DFT results

Task: estimate the r²SCAN result for tetragonal Ba₂SrHf₂O₇ (I4/mmm).
Answer: distance to the next valence band 0.00 eV

Q: What does r²SCAN give for Ca5ZnIn4 (P4/mmm)?
A: The resistivity times mean free path along worst axis is 15.0 ×10⁻¹⁶ Ω m².

Q: What does r2SCAN+rVV10 give for Ba2Ca2BiPO (I4mm)?
A: The gap slope with pressure is -60.0 meV/GPa, the computed gap slope with log volume is 2.77 eV, the computed least direct gap slope with log volume is 2.77 eV and the hydrostatic bulk modulus is 46.2 GPa.

Task: estimate the r²SCAN result for orthorhombic BaPb(SO₄)₂ (Pmc2₁).
Answer: formation energy -2.02 eV per atom